Calculated properties

| Formula | Case | Theory | Remark | Result |
|---|---|---|---|---|
| an O vacancy holding two H in amorphous In2O3 | mean over sites | HISS | a learned potential made the glass; not checked against measurements | reaction energy per H of filling the vacancy from H2 gas (negative if favourable) (charge 0 when empty and 0 when filled, Fermi level at the conduction band minimum) 0.39 eV; reaction energy per H of filling the vacancy from H2 gas (negative if favourable) (charge +2 when empty and 0 when filled, Fermi level at the conduction band minimum) 0.58 eV |
| TiN(111), with a full layer of O in the places of the next N, and H on one O in three | bis(cyclopentadienyl)dihydridomolybdenum adsorbed, 0.93 nm² cell, gas at 10 Pa | transition-state theory on rev-vdW-DF2//r2SCAN+rVV10 | not checked against measurements | log10 of the equilibrium fractional coverage by the intact molecule, ignoring reactions (250 °C) -5.1 |
| the aqueous oxidation of the Si-Si bond of Si(SiH3)(SnH3)(OH)-SiH3 (a cluster model of SiGeSn) by H2O2 | 3 further explicit waters, etchant at 1 mol/L, one-step oxidation | r2SCAN-D4/SMD//B3LYP-D4 | this method missed its lab check; a lower path may exist | Gibbs energy barrier at 25 °C (largest rise from the reactants or any minimum reached first) 77.4 kJ/mol; log10 of the Eyring rate per bond in s⁻¹ (25 °C, 1 mol/L of etchant) -0.8 |
| gaseous O2CH | name: the neutral radical of the formato ligand | ωB97M-V//ωB97X-D3(BJ) | spin-contaminated | change in the cation's energy on relaxing from the neutral's geometry (the cation is rearranged) -4.56 eV |
| the reaction Pt(MeCp)(CH2)(CH3)2* → Pt(MeCp)(CH3)2* + CH2* on Pt(111) | - | r2SCAN+rVV10//rev-vdW-DF2 | this method puts whole depositions too far uphill | reaction energy (each species adsorbed separately) -0.60 eV |
| gas-phase dissociative electron attachment e⁻ + In(dmp) → In + dmp⁻ | dmp: 3-dimethylaminopropyl | PBE0-D3(BJ)//ωB97X-D3(BJ) | not checked against measurements | thermochemical threshold energy at 0 K 2.49 eV |
| Mo(110) slab with a p(2×1) array of O adatoms in threefold-coordinated hollows (½ monolayer) | Ga atom (bonded to 3 C, and to O of the surface) of intact adsorbed GaEt3, adsorption density 0.89 nm⁻² | RPBE ΔSCF on r2SCAN+rVV10 geometries | not checked against measurements; at best metastable, as a reacted form is lower | core-level Ga 2p3/2 binding-energy shift (relative to Ga bonded to 3 C in gaseous GaEt3, after adding the adsorbate-free surface's work function) -1.91 eV |
| amorphous InGaZnO_x (In/Ga/Zn molar ratio 1/2/1) | Ga atom (bonded to 5 O; 2.50 Å from the defect) at interstitial H (charge +1; as a hydroxyl; nearest metals Ga at 2.5 Å, In at 2.7 Å, Zn at 2.7 Å, In at 2.9 Å and Ga at 2.9 Å) | r²SCAN | such values missed their lab check; a learned potential made the glass | quadrupole coupling C_Q of ⁷¹Ga -21.1 MHz; field-gradient asymmetry η 0.72 |
| amorphous SiO2 with 4.1 OH per nm² | reaction O-H* + O-Hf(C5H5)(NMe2)2* → (O)2Hf(C5H5)(NMe2)* + HNMe2 (later ligand exchange; following O-H* + HfCp(NMe2)3 → O-Hf(C5H5)(NMe2)2* + HNMe2; the grafted Hf is bonded to one O of the surface), 1.45 nm² cell | rev-vdW-DF2//r2SCAN+rVV10 | r2SCAN+rVV10 missed its lab check on barriers; one patch of a glass that a learned potential made | activation barrier 0.35 eV; reverse barrier (from the adsorbed products) 0.71 eV; overall barrier (largest rise from any state to a later one, desorption included) 0.50 eV |
| dicobalt hexacarbonyl tert-butylacetylene adsorbed on Si(100)-(2×1), with one Cl on each dimer atom | adsorbed as the whole molecule, 0.42 per square nanometre | RPBE-D3//r2SCAN+rVV10 | not checked against measurements | adsorption energy (negative if bound) -0.56 eV |
| amorphous InGaZnO4 quenched at 3 K/ps | In atom (bonded to 5 O at 2.09 to 2.31 Å), undefected host, quenched structure no. 5 | r²SCAN | such values missed their lab check, which had only other elements; a learned potential made the glass | quadrupole coupling C_Q of ¹¹⁵In -144 MHz; field-gradient asymmetry η 0.71 |
| the gas-phase reaction HfCpEt3 → HfCpEt2 + Et | - | PBE0-D3(BJ) | not checked against measurements | bond dissociation enthalpy at 298 K 293.3 kJ/mol; reaction entropy at 298 K and 1 bar 188 J/(mol K) |
| Si–N hydrolysis (cluster: Si(CH3)2(NH2)-NHSiH3, model for: SiCN, reagent and solvent: water) | model with 3 extra explicit waters, reacting directly in pure water without forming an adduct | ωB97M-V/SMD//B3LYP-D4 | this method missed its lab check | Gibbs energy of the reactant complex relative to the separated reactants (25 °C) 17.5 kJ/mol; Gibbs energy of the transition state relative to the separated reactants (Si-O forms, Si-N breaks and H transfer, 25 °C) 117.2 kJ/mol; Gibbs energy of the product complex relative to the separated reactants (25 °C) -14.7 kJ/mol |
| HfCp2Cl2 adsorbed on amorphous HfO2 with 6.7 OH per nm² | adsorbed as the whole molecule, 0.84 per square nanometre | r2SCAN+rVV10 | not checked against measurements; one small patch, and a learned potential made the glass | adsorption energy (negative if bound) -1.34 eV |
| •Si≡O3 defect near the interface of SiO2 on Si-strained Si0.75Ge0.25(001) | 3.6 Å into the amorphous SiO2 from interface 2, total charge 0, reaction: Si• + HF → Si-F + H | RPBE | one path at one site in one model; the released atom ends up bonded, not free; not checked against measurements | energy of the initial state relative to the neutral dangling bond alone and HF in the gas -0.05 eV; energy of the transition state relative to the neutral dangling bond alone and HF in the gas 0.86 eV; reaction energy from separated reactants to separated products -0.68 eV |
| SiClF* → SiCl* + F* on the Si-terminated Mo5Si3(110) surface | - | rev-vdW-DF2 | not checked against measurements | reaction energy (each species adsorbed separately) 0.39 eV |